Calculations on Mg3Pb3Se5Te [P3m1] with DFT (PBEsol) yield an E_f of -0.70 eV/atom.